{"compound": "Ga6P3As2Sb", "space_group": "Cm", "system": "neutral gallium monovacancy (V_Ga) (site 5 of 6), supercell size: 36 atoms, reference: pure elements", "method": "hybrid DFT (HSE06)", "remark": "doubtful: it includes the strain energy of another functional's geometry", "formation energy E_f [eV]": 3.94}
{"compound": "Ru2ZnAl3 intermetallic", "space_group": "P4/mmm", "method": "DFT (r2SCAN)", "unit cell dimension a [Å]": 3.107, "c-axis lattice parameter [Å]": 8.501}
{"compound": "alpha-GdC2", "method": "MACE-MPA-0 (machine-learned potential)", "average volume per atom [Å3/atom]": 14.6}
{"compound": "YCu4Zn2 intermetallic", "space_group": "I4/mmm", "system": "(100) slab, 12.7 Å thick", "method": "HISS", "N(E) within ~0.2 eV of EF [states/eV per atom]": 0.284}